When TaCu<sub>2</sub>Ga (No. 225) is calculated with DFT-LDA, the mean Fermi velocity is 3.837 10⁵ m/s, the shear modulus (Hill average) is 30.35 GPa, the Young's modulus (Hill average) is 86.48 GPa, the elastic constant C11 is 206.3 GPa, the elastic constant C12 is 184.8 GPa and the elastic constant C44 is 58.80 GPa. We ran DFT (r2SCAN) on InSbNAs (No. 156) (using the InGaNAs cell parameters) (remark: doubtful) and found that its mean Fermi velocity is 4.870 10⁵ m/s. When NbC (P63/mmc) (on the lattice of NbN) is calculated with DFT (PBE) (remark: doubtful), the mean Fermi velocity is 4.309 10⁵ m/s. We ran DFT (PBEsol) on RuCu<sub>2</sub>Al (No. 216) and found that its mean Fermi velocity is 5.133 10⁵ m/s, its shear modulus (Hill average) is 59.72 GPa, its Young's modulus (Hill average) is 162.1 GPa, its elastic constant C11 is 215.4 GPa, its elastic constant C12 is 174.9 GPa and its elastic constant C44 is 118.5 GPa.